Calculations on MoSi4Ti2Zr in Pmm2 with r2SCAN yield a density of states within about 0.2 eV of the Fermi level of 0.515 states/eV per atom.
Calculations on Ba2S6TiV in P-3m1 (+2.25% biaxial strain in the (0001) plane, other dimensions held) with PBEsol (remark: doubtful) yield a density of states within about 0.2 eV of the Fermi level of 0.353 states/eV per atom and an energy relative to the unstrained cell of 7.384 meV/atom.
With WC, we obtain for CMoN2Ta2 in P-6m2 a density of states within about 0.2 eV of the Fermi level of 0.316 states/eV per atom.
Calculations on AuCdIn8 in C222 with PBEsol yield a density of states within about 0.2 eV of the Fermi level of 0.446 states/eV per atom.